First-principles data

elemental ruthenium (Ru) [P6<sub>3</sub>/mmc], free-standing 0.7 nm thick (10-10) film, 6 atomic planes, Ru termination top and bottom with bulk-truncated d<sub>12</sub> = 0.78 Å, ordered Cl adsorption on the top side, coverage 8.7 atoms/nm² by RPBE on rescaled r2SCAN geometries (remark: functionals differ widely on its moments) -> maximum atomic magnetic moment 0.12 μB, algebraically smallest magnetic moment on any atom (largest moment defined as positive) -0.01 μB, sum of local magnetic moments per 7-atom cell 0.14 μB
cobalt monoaluminide (CoAl) [Pm-3m], free-standing 0.71 nm thick (100) film, 5 atomic planes thick, aluminum outermost on each side by DFT-PBEsol -> maximum atomic magnetic moment 0.45 μB, algebraically smallest magnetic moment on any atom (largest moment defined as positive) -0.01 μB, sum of local magnetic moments per 5-atom cell 0.91 μB
CoSi [P213], free-standing 1 nm diameter [110] nanowire, 46 atoms per repeat, as Co23Si23 by DFT-r2SCAN (remark: magnetic here, unlike the bulk, perhaps spuriously) -> maximum atomic magnetic moment 1.44 μB, algebraically smallest magnetic moment on any atom (largest moment defined as positive) -0.07 μB, sum of local magnetic moments per 46-atom cell 14.97 μB
elemental rhodium (Rh) [Fm-3m], free-standing 1.76 nm thick (111) film, slab of 8 atomic layers, ordered H adlayer (8 atoms/nm²) on the top surface by RPBE on rescaled r2SCAN geometries (remark: functionals differ widely on its moments) -> maximum atomic magnetic moment 0.00 μB
titanium(III) nitride (TiN) [Fm-3m], free-standing 0.98 nm diameter [110] nanowire, 24 atoms/cell, cell formula Ti<sub>12</sub>N<sub>12</sub> by DFT-r2SCAN (remark: a lower magnetic state may have been missed; magnetic here, unlike the bulk, perhaps spuriously) -> maximum atomic magnetic moment 0.78 μB, algebraically smallest magnetic moment on any atom (largest moment defined as positive) -0.78 μB, sum of local magnetic moments per 24-atom cell 0.02 μB
MoP [P-6m2], free-standing 1.56 nm diameter [0001] nanowire, 42 atoms per repeat, as Mo21P21 by PBEsol on rescaled r2SCAN geometries (remark: functionals differ widely on its moments; its moments gain little, and may vanish with more k-points) -> maximum atomic magnetic moment 0.00 μB
ruthenium monoaluminide (RuAl) [Pm-3m], free-standing 1.84 nm diameter [100] nanowire, 60 atoms/cell, cell formula Al<sub>30</sub>Ru<sub>30</sub> by PBEsol on rescaled r2SCAN geometries (remark: functionals differ widely on its moments) -> maximum atomic magnetic moment 0.00 μB
TiAl [P4/mmm], free-standing 0.7 nm thick (110) film, indices of the four-atom cell, 5 atomic layers, both faces Al-terminated by DFT-r2SCAN (remark: magnetic here, unlike the bulk, perhaps spuriously; functionals differ widely on its moments) -> maximum atomic magnetic moment 0.60 μB, algebraically smallest magnetic moment on any atom (largest moment defined as positive) -0.03 μB, sum of local magnetic moments per 5-atom cell 1.17 μB
niobium monoarsenide (NbAs) [I4<sub>1</sub>md], free-standing 1.25 nm diameter [100] nanowire, 24 atoms/cell, cell formula Nb<sub>12</sub>As<sub>12</sub> by DFT-r2SCAN (remark: partly reconstructed from the ideal cut; magnetic here, unlike the bulk, perhaps spuriously; functionals differ widely on its moments; its moments gain little, and may vanish with more k-points) -> maximum atomic magnetic moment 0.33 μB, algebraically smallest magnetic moment on any atom (largest moment defined as positive) -0.06 μB, sum of local magnetic moments per 24-atom cell 0.62 μB
iridium (Ir) [Fm-3m], free-standing 1.09 nm thick (110) film, slab of 8 atomic layers, ordered Cl adlayer (9.5 atoms/nm²) on the top surface by DFT-r2SCAN (remark: magnetic here, unlike the bulk, perhaps spuriously; functionals differ widely on its moments) -> maximum atomic magnetic moment 0.38 μB, algebraically smallest magnetic moment on any atom (largest moment defined as positive) -0.02 μB, sum of local magnetic moments per 9-atom cell 0.65 μB